Simulation summary

Task: estimate the PBE0+SOC result for ordered Cd0.75Zn0.25Se in R3m (cell parameters taken from Cd3ZnS4).
Answer: calculated band gap 2.37 eV

Q: What does r2SCAN0 give for AgAuI2 in P6_3/mmc?
A: The calculated minimum direct band gap is 3.180 eV.

Task: estimate the r2SCAN+SOC result for MgGaAlSeS2Te in P1 (under biaxial strain of -1.6% in the (001) plane).
Answer: strain-induced change in total energy 1.961 meV atom⁻¹ and average in-plane stress (tensile positive) -0.785 GPa

Task: estimate the r2SCAN+D3(BJ) result for RbMgH2F in P4/mmm.
Answer: m_e* 0.42 mₑ

Q: What does r2SCAN give for ordered Sr0.5Ca0.5Rh2Sn2 in Cmmm?
A: The longest Sn–neighbour distance in the first coordination sphere is 2.949 angstrom.

Task: estimate the PET-OMAD-S (machine-learned potential) result for Hf2Ir2BiSb in P-4m2.
Answer: minimum optical phonon frequency ω_min at the Γ point (imaginary modes negative) 87.59 cm^-1

Q: What does HSE06 give for BaAu2InSn in I-4m2 (remark: without LO-TO splitting)?
A: The highest Γ-point phonon frequency is 134 cm^-1.

Q: What does r2SCAN give for ordered MgSnP1.5As0.5 in C2 (under biaxial strain of +1.5% in the (001) plane)?
A: The V/N is 26.1 Å^3/atom.